[hybrid DFT (HSE06)] Al₇P₂AsSb₄ in #160, silicon-for-antimony substitution (site 1 of 4), sublattice concentration 1/16 (remark: doubtful): cell spin magnetic moment = 0.000 μ_B, largest local spin magnetic moment μ_spin = 0.000 μ_B
[DFT (PBEsol)] K₂SnSeTe in #2, phosphorus-for-selenium substitution, sublattice concentration 1/6 (remark: doubtful): cell spin magnetic moment = 0.288 μ_B, largest local spin magnetic moment μ_spin = 0.022 μ_B
[optPBE-vdW] rubidium copper trichloride (RbCuCl₃) in #139, neutral chlorine-on-copper antisite (4-fold site), 30-atom supercell: cell spin magnetic moment = 0.000 μ_B, largest local spin magnetic moment μ_spin = 0.049 μ_B
[DFT (PBEsol)] CsVCl6 in F-43m, Ge substituting for V, 1 in 4 (remark: doubtful): cell spin magnetic moment = 0.499 μ_B, largest local spin magnetic moment μ_spin = 0.049 μ_B
[DFT (PBEsol)] In₄Al₃As₄Sb₃ in #8, neutral missing indium atom (next to 3 As and 1 Sb), 42-atom supercell (remark: doubtful: it relaxed to a cell whose proportions differ from the given one's by over 8%): cell spin magnetic moment = 0.193 μ_B, largest local spin magnetic moment μ_spin = 0.022 μ_B
[r²SCAN+rVV10] TiSnS3Se, neutral Se vacancy (next to 2 Sn and 1 Ti) in a sheet, 36-atom cell: cell spin magnetic moment = 2 μ_B, largest local spin magnetic moment μ_spin = 0.487 μ_B
[DFT (PBEsol)] ordered Mg₀.₅Zn₀.₅S₀.₆₂₅Te₀.₃₇₅ in #156, phosphorus-for-sulfur substitution (site 3 of 5), sublattice concentration 1/15 (remark: doubtful): cell spin magnetic moment = 0.244 μ_B, largest local spin magnetic moment μ_spin = 0.037 μ_B
[DFT (r2SCAN)] CdSnZn₂Te₄ in #82, antimony-for-cadmium substitution, sublattice concentration 1/4 (remark: doubtful): cell spin magnetic moment = 0.500 μ_B, largest local spin magnetic moment μ_spin = 0.169 μ_B
[DFT (r2SCAN)] ordered Ga₀.₅Al₀.₅As₀.₅Sb₀.₅ in #156, neutral aluminum-on-arsenic antisite, 36-atom supercell (remark: doubtful: the moment doesn't fit the electron count, so bands are partly filled on this k-mesh): cell spin magnetic moment = 1.249 μ_B, largest local spin magnetic moment μ_spin = 0.080 μ_B
[hybrid DFT (HSE06)] Cs2Bi2O5 in P1, N substituting for O (site 5 of 5), 20% N (remark: doubtful): cell spin magnetic moment = 0.500 μ_B, largest local spin magnetic moment μ_spin = 0.212 μ_B
[hybrid DFT (HSE06)] FePd9Sn2 in P4/mmm, neutral O interstitial, 24-atom cell: cell spin magnetic moment = 9.425 μ_B, largest local spin magnetic moment μ_spin = 3.882 μ_B
[r²SCAN+rVV10] potassium tribromide (KBr₃) in #166, selenium-for-bromine substitution (2-fold site), sublattice concentration 1/24: cell spin magnetic moment = 1 μ_B, largest local spin magnetic moment μ_spin = 0.570 μ_B
[DFT (r2SCAN)] Mg₃Nb₂O₇F in #1, small pair separation: cell spin magnetic moment = 2 μ_B, largest local spin magnetic moment μ_spin = 0.713 μ_B
[r²SCAN+D4] silica (SiO₂) in #58, nitrogen-for-oxygen substitution (site 1 of 3), x_N = 6.25%: cell spin magnetic moment = 1 μ_B, largest local spin magnetic moment μ_spin = 0.612 μ_B
[DFT (r2SCAN)] MgTa2O6 in P42/mnm, Ni substituting for Mg, 1 in 4: cell spin magnetic moment = 2 μ_B, largest local spin magnetic moment μ_spin = 1.690 μ_B
[optB88-vdW] ordered Sn₀.₅Ge₁.₅SiN₄ in #166, neutral missing tin atom, 56-atom supercell: cell spin magnetic moment = 3.901 μ_B, largest local spin magnetic moment μ_spin = 0.423 μ_B
[DFT (PBEsol)] yttrium orthoaluminate (YAlO₃) in #62, germanium-for-aluminum substitution, sublattice concentration 1/8: cell spin magnetic moment = 1 μ_B, largest local spin magnetic moment μ_spin = 0.287 μ_B
[DFT (r2SCAN)] SrMnF₆ in #166, oxygen-for-fluorine substitution, sublattice concentration 1/24 (remark: doubtful): cell spin magnetic moment = 11 μ_B, largest local spin magnetic moment μ_spin = 2.563 μ_B
[vdW-DF2] YGaF₆ in #225, neutral missing gallium atom, 32-atom supercell: cell spin magnetic moment = 3 μ_B, largest local spin magnetic moment μ_spin = 0.477 μ_B
[r²SCAN+rVV10] sodium hexafluorogallate (Na₃GaF₆) in #148, germanium-for-gallium substitution, sublattice concentration 1/4: cell spin magnetic moment = 1 μ_B, largest local spin magnetic moment μ_spin = 0.254 μ_B
[r²SCAN+rVV10] WMo₂VTe₈ in #187, neutral interstitial hydrogen atom, 36-atom supercell: cell spin magnetic moment = 2 μ_B, largest local spin magnetic moment μ_spin = 0.697 μ_B
[DFT (PBEsol)] HfZrSSe3, neutral Se vacancy (site 1 of 3) in a sheet, 48-atom cell (remark: doubtful: the moment doesn't fit the electron count, so bands are partly filled on this k-mesh): cell spin magnetic moment = 0.800 μ_B, largest local spin magnetic moment μ_spin = 0.044 μ_B
[DFT-LDA] ordered MgS₀.₂₅Te₀.₇₅ in #31, gold-for-magnesium substitution (site 3 of 3), sublattice concentration 1/16: cell spin magnetic moment = 0.999 μ_B, largest local spin magnetic moment μ_spin = 0.187 μ_B
[DFT (r2SCAN)] ordered RbSbS₀.₅Se₁.₅ in #1, iodine-for-selenium substitution (site 1 of 3), sublattice concentration 1/12: cell spin magnetic moment = 1 μ_B, largest local spin magnetic moment μ_spin = 0.304 μ_B